Computed values

wurtzite ZnO with Li on 4.17% of the cation sites and In on 4.17% of the cation sites (stress-free, one quasi-random Zn44Li2In2O48 cell, single domain) was studied in r²SCAN (remark: not checked against measurements), where its stiffness matrix element C11 equals 198 GPa, its stiffness matrix element C12 equals 120 GPa, its stiffness matrix element C13 equals 106 GPa, its stiffness matrix element C33 equals 202 GPa and its stiffness matrix element C44 equals 37 GPa.